trigonal HfZr<sub>2</sub>N<sub>3</sub> (P-3m1, No. 164) (+0.75% uniaxial deformation along [0001]) was studied in CHGNet 0.3.0 (machine-learned potential), where its volume equals 12 Å³ per atom.